| formula | method | remark | thermochemical threshold Eth(0 K) [eV] |
|---|---|---|---|
| process W(O)H(g) + e⁻ → WO(g) + H⁺(g) + 2e⁻ | r²SCAN-D4//ωB97X-D3(BJ) | not checked against measurements; a ground state's spin is unsure | 16.70 |
| gas-phase electron-impact dissociative ionization e + WO₂I → WO₂⁺ + I + 2e | r²SCAN-D4//ωB97X-D3(BJ) | not checked against measurements | 12.26 |
| F-loss channel forming NbCl₂⁻ in DEA to gaseous NbFCl₂ | PBE0-D3(BJ)//ωB97X-D3(BJ) | not checked against measurements; a ground state's spin is unsure | 4.64 |
| Ir⁻ + OAc channel in DEA to Ir(OAc) in the gas phase | r²SCAN-D4//ωB97X-D3(BJ) | not checked against measurements; a ground state's spin is unsure | 1.39 |